| Crystal | Space group | Case | Functional | Remark | Result | experiment |
|---|---|---|---|---|---|---|
| Ti$_{3}$GaAl$_{2}$ | - | slab cut parallel to the (001) plane, film thickness ca. 14 Å, Miller indices {101} referred to the underlying tetragonal lattice | PBE | - | unit-cell edge length a 2.824 Å; b-axis length 4.920 Å; mean nearest-neighbour distance 2.783 Å; thickness d from the bottommost to the topmost atom 11.85 Å | - |
| trigonal Mg$_{3}$Zn$_{3}$S$_{5}$Se | P3m1 | point defect $\mathrm{P_{S}}$ (site 4 of 5), with 5% phosphorus | PBE | - | unit-cell edge length a 3.969 Å; lattice constant c 19.58 Å; average distance from the dopant site to its 4 nearest neighbors 2.454 Å; change in average atomic volume 0.375 % | - |
| triclinic MnBi$_{2}$Se$_{4}$ | P-1 | - | PBEsol | not the ground state | unit-cell edge length a 4.022 Å; b-axis length 6.832 Å; lattice constant c 13.74 Å | - |
| trigonal Al$_{2}$NP | P3m1 | - | PBEsol | - | unit-cell edge length a 3.461 Å; lattice constant c 5.788 Å; D$_{calc}$ 2.737 g/cm³; mean nearest-neighbour distance 2.029 Å; min. internuclear distance 1.904 Å | - |
| orthorhombic Fe$_{4}$CoPdNi$_{2}$ | Amm2 | - | PBEsol | - | unit-cell edge length a 4.136 Å; b-axis length 5.069 Å; lattice constant c 8.748 Å | - |
| rhombohedral Sb$_{2}$Se$_{2}$Te | R3m | point defect $\mathrm{Cl_{Te}}$, biaxial ε$_{∥}$ = +3% on (0001), doping level 1/7 | PBE+D3(BJ) | - | unit-cell edge length a 4.230 Å; lattice constant c 27.85 Å; average distance from the dopant site to its 3 nearest neighbors 2.945 Å; change in average atomic volume -0.101 % | - |
| NbV | - | slab cut parallel to the (010) plane, ≈14-Å-thick layer, film plane {110} in the underlying cubic frame | PBE | - | unit-cell edge length a 3.211 Å; b-axis length 4.265 Å; mean nearest-neighbour distance 2.654 Å; thickness d from the bottommost to the topmost atom 11.62 Å | - |
| monoclinic HgZn$_{5}$Se$_{6}$ | Pm | - | r2SCAN | - | unit-cell edge length a 7.047 Å; b-axis length 4.058 Å; lattice constant c 9.975 Å | - |
| cubic potassium telluride | Fm-3m | point defect $\mathrm{Sb_{Te}}$, sublattice concentration 1/8 | r2SCAN | - | unit-cell edge length a 8.211 Å; average distance from the dopant site to its 8 nearest neighbors 3.597 Å; change in average atomic volume 0.919 % | - |
| SbRhS$_{4}$ | - | point defect $\mathrm{Bi_{S}}$ (next to 3 Rh) in a sheet, with 12.5% bismuth | PBEsol | - | unit-cell edge length a 3.580 Å; b-axis length 12.73 Å; thickness d from the bottommost to the topmost atom 3.437 Å; average distance from the dopant site to its 3 nearest neighbors 2.806 Å; change in the in-plane area per atom 3.185 % | - |
| hexagonal lanthanum oxide | P-3m1 | point defect $\mathrm{N_{O}}$ (6-fold site), biaxial ε$_{∥}$ = +1.5% on (0001), doping level 1/18 | PBEsol | - | unit-cell edge length a 3.963 Å; lattice constant c 5.970 Å; average distance from the dopant site to its 6 nearest neighbors 2.745 Å; change in average atomic volume 0.497 % | - |
| trigonal ordered GaAs$_{0.5}$Sb$_{0.5}$ | P3m1 | - | PBE | - | unit-cell edge length a 4.224 Å; lattice constant c 6.960 Å | - |
| rhombohedral Ti$_{7}$C$_{3}$N$_{4}$ | R3m | point defect $\mathrm{Zr_{Ti}}$ (site 6 of 7), with 14.3% zirconium | r2SCAN | - | unit-cell edge length a 3.062 Å; lattice constant c 52.54 Å; average distance from the dopant site to its 6 nearest neighbors 2.267 Å; change in average atomic volume 4.072 % | - |
| rhombohedral Zn$_{3}$GeO$_{4}$ | R3m | - | rev-vdW-DF2 | - | unit-cell edge length a 3.330 Å; lattice constant c 31.12 Å | - |
| trigonal ordered Mg$_{0.5}$Zn$_{0.5}$O | P3m1 | with +0.8% equibiaxial strain applied parallel to (0001) | PBE | - | unit-cell edge length a 3.326 Å; lattice constant c 5.164 Å | - |
| monoclinic MgCd$_{2}$Zn$_{3}$O$_{6}$ | C2 | point defect $\mathrm{Sb_{Cd}}$, with 25% antimony | PBE | doubtful | unit-cell edge length a 10.77 Å | - |
| orthorhombic YVAs$_{4}$ | Pmn2$_{1}$ | - | LDA | - | unit-cell edge length a 3.536 Å; b-axis length 7.074 Å; lattice constant c 8.560 Å; D$_{calc}$ 6.817 g/cm³; mean nearest-neighbour distance 2.606 Å; min. internuclear distance 2.521 Å | - |
| TaNb3CN3 | P4mm | - | LDA | - | unit-cell edge length a 3.077 Å; lattice constant c 8.859 Å | - |
| monoclinic Ti$_{3}$TaSi$_{8}$ | Cm | point defect $\mathrm{Hf_{Ti}}$ (site 1 of 2), sublattice concentration 1/6 | PBEsol | - | unit-cell edge length a 7.068 Å; b-axis length 7.161 Å; lattice constant c 7.012 Å; average distance from the dopant site to its 10 nearest neighbors 2.720 Å; change in average atomic volume 1.612 % | - |
| copper gallium oxide | - | point defect $\mathrm{F_{O}}$ (site 3 of 4) in a sheet, with 25% fluorine | PBEsol | - | unit-cell edge length a 3.070 Å; thickness d from the bottommost to the topmost atom 9.709 Å; avg. dopant–NN distance 1.814 Å; change in the in-plane area per atom 0.560 % | - |
| cubic ordered NiGa$_{0.5}$Al$_{0.5}$ | Fm-3m | point defect $\mathrm{Pb_{Al}}$, sublattice concentration 1/8 | r2SCAN | - | unit-cell edge length a 5.794 Å; average distance from the dopant site to its 8 nearest neighbors 2.609 Å; change in average atomic volume 3.119 % | - |
| orthorhombic YSc$_{2}$N$_{3}$ | Immm | - | PBE | - | unit-cell edge length a 3.284 Å; b-axis length 4.676 Å; lattice constant c 9.874 Å; D$_{calc}$ 4.838 g/cm³; mean nearest-neighbour distance 2.280 Å; min. internuclear distance 2.251 Å | - |
| WAsBr | - | 2D slab, with +2% equibiaxial strain applied in the sheet plane | PBEsol | - | unit-cell edge length a 3.305 Å; thickness d from the bottommost to the topmost atom 3.484 Å | - |
| CaF2-type cobalt disilicide | - | - | PBE | - | unit-cell edge length a 5.358 Å; D$_{calc}$ 4.971 g/cm³; mean nearest-neighbour distance 2.320 Å; min. internuclear distance 2.320 Å | a = 5.37 Å (CaF2 type), density = 4.9 g/cm³ (cubic, 298 K) |